First-principles data

Crystal & Symmetry & Case & Method & Result \\
\hline
Al1 Ga2 N3 & P3m1 & temperature: 300 & Boltzmann equation in PET-MAD, on a structure that the potential relaxed and DFT didn't & share of the lattice thermal conductivity that is tunnelling between modes at 300 K by the Boltzmann equation in a learned potential 0.52 %; share of the heat-carrying phonons' scattering that is by four-phonon collisions at 300 K by the Boltzmann equation in a learned potential 2.9 %; free path beyond which half of the heat is carried at 300 K by the Boltzmann equation in a learned potential 229.4 nm; lattice thermal conductivity along a at 300 K by the Boltzmann equation in a learned potential 156.48 W/(m K); lattice thermal conductivity along b at 300 K by the Boltzmann equation in a learned potential 156.48 W/(m K); lattice thermal conductivity along c at 300 K by the Boltzmann equation in a learned potential 108.74 W/(m K) \\
B4 Si1 Ti3 & P-6m2 & - & DFT-r2SCAN & volume 10.2 Å³/atom \\
inverse perovskite Sc3AlN & - & - & r2SCAN with the coupling to phonons & Sommerfeld coefficient γ in r2SCAN, with any correction for spin-orbit coupling 6.93 mJ/(mol K²) \\
B2 NiIn & - & - & DFT-r2SCAN & shear modulus 46 GPa; Young's modulus 124 GPa \\
Ni4 O5 Zn1 & R-3m & - & r2SCAN+U & formation energy -1.20 eV/atom \\
Al2 O6 Sr3 & P21212 & - & DFT-HSE06 & net magnetic moment 0.00 μB/atom \\
Cs2 Cu5 Na1 Se6 & P-4m2 & - & DFT-r2SCAN & density 5.30 g/cm³; energy above competing phases 40 meV/atom; cohesive energy 3.26 eV/atom; states at Fermi level 0.56 per eV per atom \\
luzonite Ga3AlAs4 & P-43m & - & a model fitted to full electron-phonon transport (PBEsol, on bands fitted to HSE06's) & best power factor with electrons, as a mean over directions, by a model fitted to full matrix elements 20 μW/(cm K²) \\
B2 Be1 Se4 & I-4 & - & DFT-r2SCAN & electronic permittivity by r2SCAN 7.09 \\
Al1 C2 N1 & R3m & - & DFT-HSE06 & formation energy 0.08 eV/atom \\
NaGeTe2 & P2/c & (110) surface & r2SCAN+rVV10 & surface energy 0.37 J/m2 \\
Fe1 O6 Pd1 Pt1 Sc1 & Cccm & - & r2SCAN+U & density 7.37 g/cm³ \\
Ag1 Nb1 S2 & R3m & - & r2SCAN+rVV10 & volume 18.1 Å³/atom \\
S3 Se1 Zn4 & I-42m & - & G0W0 from r2SCAN (with r2SCAN's spin-orbit coupling added) & calculated least direct gap by G0W0 with spin-orbit coupling 3.38 eV; calculated excess of the least direct gap over the band gap by G0W0 with spin-orbit coupling 0.00 eV \\
Al3 Au4 & I4/mmm & - & DFT-r2SCAN & bulk modulus 129 GPa \\
LiLaMg2 & P42/mmc & - & DFT-r2SCAN & product of λ and the phonons' mean square energy 71 meV²; logarithmic mean energy of the phonons that couple in r2SCAN 11.6 meV \\
Al1 Ga1 N4 Si1 Zn1 & I-4 & - & DFT-HSE06 & calculated band gap 4.21 eV \\
Mo1 Te16 W7 & Pm & - & DFT-HSE06 & density 8.27 g/cm³; energy above competing phases -1 meV/atom \\
Be1 Mg1 Te2 & Pna21 & temperature: 300 & Boltzmann equation in PET-MAD, on a structure that the potential relaxed and DFT didn't & share of the lattice thermal conductivity that is tunnelling between modes at 300 K by the Boltzmann equation in a learned potential 0.54 %; share of the heat-carrying phonons' scattering that is by four-phonon collisions at 300 K by the Boltzmann equation in a learned potential 12.1 %; free path beyond which half of the heat is carried at 300 K by the Boltzmann equation in a learned potential 117.4 nm; lattice thermal conductivity along a at 300 K by the Boltzmann equation in a learned potential 13.94 W/(m K); lattice thermal conductivity along b at 300 K by the Boltzmann equation in a learned potential 14.06 W/(m K); lattice thermal conductivity along c at 300 K by the Boltzmann equation in a learned potential 14.94 W/(m K) \\
Cu2 In2 Mg1 S5 & Cm & - & DFT-HSE06 & formation energy -0.81 eV/atom \\
Al1 Be2 N4 P1 & I-42m & temperature: 300 & Boltzmann equation in PET-MAD, on a structure that the potential relaxed and DFT didn't & mean lattice thermal conductivity at 300 K by the Boltzmann equation in a learned potential 122.13 W/(m K); lattice thermal conductivity in its best direction at 300 K by the Boltzmann equation in a learned potential 134.50 W/(m K); lattice thermal conductivity in its worst direction at 300 K by the Boltzmann equation in a learned potential 97.39 W/(m K); ratio of the best direction's lattice thermal conductivity to the worst's at 300 K by the Boltzmann equation in a learned potential 1.38; mean lattice thermal conductivity with one isotope of each element at 300 K by the Boltzmann equation in a learned potential 122.31 W/(m K); mean width of the phonons, as a share of their frequency, at 300 K by the Boltzmann equation in a learned potential 0.20 % \\
H1 Sc1 Te1 & P-6m2 & - & DFT-r2SCAN & density 5.75 g/cm³; energy above competing phases 14 meV/atom; cohesive energy 3.93 eV/atom \\
Ca7 O39 Si16 & R3 & - & DFT-PBEsol & formation energy -2.94 eV/atom \\
TlSe-type TlInS2 & - & temperature: 300, bands: hse06, carriers: electrons, doping: 19 & perturbation theory (r2SCAN) & electronic permittivity, as AMSET was given it 7.1 \\